Formula; Case; Method; Remark; Result
amorphous In-Zn oxide (In:Zn = 1:2); defect-free, quenched sample 4; r²SCAN ΔSCF; "such values missed their lab check; a learned potential made the glass"; "change in the mean O 1s − In 3d binding energy difference relative to crystalline In2O3 -0.08 eV; change in the mean O 1s − Zn 2p binding energy difference relative to crystalline ZnO -0.46 eV"
amorphous InGaZnO4 slab bearing 6.9 OH per square nanometer of surface; band of the O-H stretch of hydrogen-bonded OH bonded to two Zn (one mode per cell) at the reacting site after the step O-SiH2(NEt2)* + H2O → O-SiH2(OH)* + HNEt2 (earlier: SiH2(NEt2)2 binds at O-H and loses NEt2 as HNEt2), cell covering 1.2 square nanometres; rev-vdW-DF2; "not checked against measurements; one small patch, and a learned potential made the glass; the product may have lower forms"; infrared band strength per cell for out-of-plane polarisation 46 km/mol